Task: estimate the DFT (PBEsol) result for La5Mg6Sr (C2/m).
Answer: D(E) averaged from about 0.4 eV below to about 0.4 eV above EF 1.020 states/eV per atom